DFT results

Compound, Space group, System, Theory, N(E) within ~0.2 eV of EF [states/eV per atom]
(001)-oriented GaCuMg₄ surface, "C2/c, No. 15", 4.8 Å film, PBEsol, 0.414
Mg4YCu2, R-3m, "(10-11) surface, 8.1 Å film", HSE06, 0.470